When rhombohedral Hf1 S6 Sn1 Ti1 (R-3) (uniaxial strain ∥ [11-20]: +0.75%) is calculated with HSE06+D3, the a is 6.177 angstrom, the c is 36.12 angstrom, the crystal density is 4.464 g cm⁻³, the average nearest-neighbor distance is 2.489 angstrom, the distance from sulfur to the closest atom in its first coordination shell is 2.432 angstrom and the longest S bond length in the first coordination shell is 2.566 angstrom.

We ran r2SCAN on NbW2Mo4 (C2/m) (+1.6% uniaxial strain along [001]) and found that its a is 18.18 angstrom, its lattice parameter b is 4.471 angstrom, its c is 2.796 angstrom, its crystal density is 12.40 g cm⁻³, its average nearest-neighbor distance is 2.720 angstrom and its distance from molybdenum to the closest atom in its first coordination shell is 2.703 angstrom.

When tetragonal Se4 Ti5 (I4/m) is calculated with r2SCAN, the a is 9.680 angstrom, the c is 3.496 angstrom, the crystal density is 5.629 g cm⁻³, the average nearest-neighbor distance is 2.600 angstrom, the distance from selenium to the closest atom in its first coordination shell is 2.589 angstrom and the longest Se bond length in the first coordination shell is 2.686 angstrom.

We ran r2SCAN on monoclinic Mo1 O5 P1 (C2/c) (P = 2 GPa) and found that its a is 7.412 angstrom, its lattice parameter b is 7.118 angstrom, its c is 7.287 angstrom, its crystal density is 4.131 g cm⁻³, its average nearest-neighbor distance is 1.626 angstrom and its distance from phosphorus to the closest atom in its first coordination shell is 1.520 angstrom. As measured, Mo1 O5 P1 (P4/n) at ambient pressure has a density of 4.19 g/cm³ (single crystal, X-ray density, X-ray diffraction).

We ran r2SCAN on TaNbN2 (Imm2) and found that its a is 2.946 angstrom, its lattice parameter b is 5.766 angstrom, its c is 5.103 angstrom, its crystal density is 11.56 g cm⁻³, its average nearest-neighbor distance is 2.227 angstrom and its distance from nitrogen to the closest atom in its first coordination shell is 2.227 angstrom.

When hexagonal Ag3 Al2 Sr1 (P6/mmm) (uniaxial strain ∥ [0001]: -3%) is calculated with r2SCAN, the a is 5.868 angstrom, the c is 4.138 angstrom, the crystal density is 6.260 g cm⁻³, the average nearest-neighbor distance is 2.793 angstrom, the distance from silver to the closest atom in its first coordination shell is 2.674 angstrom and the longest Ag bond length in the first coordination shell is 2.934 angstrom.

We ran HSE06 on B8P6SbAs (Amm2) (-3.6% uniaxial strain along [001]) and found that its a is 6.609 angstrom, its lattice parameter b is 6.608 angstrom, its c is 8.929 angstrom, its crystal density is 3.994 g cm⁻³, its average nearest-neighbor distance is 1.959 angstrom and its distance from antimony to the closest atom in its first coordination shell is 2.168 angstrom.

We ran HSE06 on trigonal F6 Ge1 Li1 Rb1 (P312) ((11-20) in-plane biaxial strain of +3%) and found that its a is 5.283 angstrom, its c is 6.262 angstrom, its crystal density is 3.144 g cm⁻³, its average nearest-neighbor distance is 1.950 angstrom, its distance from lithium to the closest atom in its first coordination shell is 2.020 angstrom and its longest Li bond length in the first coordination shell is 2.098 angstrom.